Computed values

r2SCAN run on am-InGaZnO4, In atom (bonded to 6 O at 2.06 to 2.54 Å), defect-free, quenched sample 2 (remark: such values missed their lab check, which had only other elements; a learned potential made the glass) finished: quadrupole coupling C_Q of ¹¹⁵In = -295 MHz, field-gradient asymmetry η = 0.78